First-principles data

* CuRhI6 (C2/m): r2SCAN+D3(BJ) E_form -0.43 eV atom⁻¹
* Pb2ZrSnO6 (Pm), +1.5% equibiaxial strain in (001), other strain components zero: r²SCAN mean biaxial stress (tension positive) 4.465 GPa
* RuIrCu2Al2 (Fmm2): PET-OMat-S (machine-learned potential) (remark: without LO-TO splitting) highest Γ-point phonon frequency 369 cm-1
* Ru2Co3Ga (Cmmm): PBEsol net spin moment 0.52 μB per atom
* B4P3As (I-42m), -1% [001] uniaxial strain: EV93 orientationally averaged electronic relative permittivity ε_r,∞ 9.252, zero-frequency electronic refractive index (directional average) 3.042
* InNbO4 (P2/c), -0.8% uniaxial strain along [100]: PBEsol E_strain 0.351 meV per atom, uniaxial stress (tension positive) -1.066 GPa
* InSb4Se7 (P-3m1), constrained to the InSb4Te7 lattice: rev-vdW-DF2 electronic DOS in a window of about ±0.4 eV centered on the Fermi energy 0.283 states/eV per atom
* MgHgBe2Te4 (R3m): PBEsol computed min. direct gap 0.857 eV
* CsUTiTe5 (Pmma), +2.4% biaxial strain in the (001) plane: HSE06 net spin moment 0.30 μB per atom
* TaNbSe8 (P422): PET-OMat-S (machine-learned potential) E_form -0.53 eV atom⁻¹
* Hf3TiS8, sheet, on the lattice of Hf3TiSe8: LDA conduction band minimum below the vacuum level 5.76 eV
* SnS2 (R-3m): HSE06+D3 unit-cell parameter a 3.649 angstrom, unit-cell edge length c 18.49 angstrom, density 4.273 g cm⁻³, nearest-neighbor distance averaged over all atoms 2.557 angstrom, minimum distance from S to its nearest neighbors 2.557 angstrom, first-shell S bond distance (max.) 2.557 angstrom [experiment: SnS2 (hexagonal, P-3m1): density 4.5 g/cm³]
* Pd6Cu2Zn (Fmmm): PBEsol (remark: without LO-TO splitting) highest Γ-point phonon frequency 227 cm-1
* CuSiPS (R3m): r²SCAN onset energy of strong light absorption (abs. coeff. 10/μm) 2.158 eV, optical reflectivity at a wavelength of 589 nm 31.12 %, index of refraction at 589 nm 3.462, k at 589 nm 0.440, index of refraction at 193 nm 2.240, k at 193 nm 2.223
* LaRu2SiP (I4mm), constrained to the SrRu2SiP lattice: PBEsol+SOC electronic DOS in a window of about ±0.2 eV centered on the Fermi energy 0.463 states/eV per atom
* SbPOCl8 (Pnma): rVV10 (remark: without LO-TO splitting) highest Γ-point phonon frequency 1090 cm-1